Simulation summary

## SrAg2O2 (I41/amd), (100) surface
r²SCAN results
remark: may be polar
surface energy: 0.77 J/m2

## Na₁₅Pb₄ (I-43d), (100) facet
r²SCAN results
surface energy: 0.36 J/m2

## NbWB (Cmcm), (151) surface
r²SCAN results
surface energy: 3.50 J/m2

## Mg2Ni2Ta2O9 (P-3c1), (0001) surface
r2SCAN+U results
surface energy: 1.18 J/m2

## VMn2B4 (Immm), (110) surface
r²SCAN results
surface energy: 2.69 J/m2

## brannerite-type zinc metavanadate (C2/m), (201) facet
r2SCAN+rVV10 results
surface energy: 0.70 J/m2

## HfNi₆Si₄ (R-3m), (11-23) facet
r²SCAN results
surface energy: 1.96 J/m2

## SrPd₃Zn₂ (P6/mmm), (21-30) facet
r²SCAN results
surface energy: 1.24 J/m2

## ScHf₂Sb (Cmcm), (010) facet
r²SCAN results
surface energy: 0.93 J/m2

## Mg₂PtGe (P6₃/mmc), (10-13) facet
r²SCAN results
surface energy: 0.97 J/m2

## Sr₆In₂N (Fm-3m), (110) facet
r²SCAN results
surface energy: 0.56 J/m2

## Rb3BAs2 (C2/c), (22-1) surface
r²SCAN results
surface energy: 0.23 J/m2

## AgHgBr₃ (P2₁/m), (001) facet
r2SCAN+D4 results
surface energy: 0.18 J/m2

## digadolinium carbide (R-3m), (10-17) facet
r2SCAN+rVV10 results
surface energy: 1.03 J/m2

## Y₂GaSn (P2₁/m), (20-1) facet
r2SCAN+rVV10 results
surface energy: 1.29 J/m2

## inverse spinel dimagnesium titanate (Imma), (001) facet
r²SCAN results
surface energy: 1.11 J/m2